First-principles data

As₂Se₃ (arsenic triselenide) (No. 166) was studied in r²SCAN+rVV10, where its bulk modulus divided by modulus of rigidity equals 1.54, its longitudinal sound velocity v_L equals 3.67 km/s, its transverse sound velocity equals 2.17 km/s, its v_m equals 2.40 km/s, its Debye temperature θ_D equals 251 K and its minimum phonon thermal conductivity equals 0.55 W/(m·K). As measured, As2Se3 (amorphous) has a longitudinal speed of sound of 2.25 km/s, a transverse speed of sound of 1.29 km/s (290 K) and a Debye temperature of 144 K (low-temperature limit). Within r²SCAN+U, MnCoCuO₄ (No. 91) is found to have a N_V (300 K) of 1.8e+20 cm^-3, a ΔE to next VB (same spin) of 0.00 eV and an absolute energy difference between the majority- and minority-spin VBMs of 0.43 eV.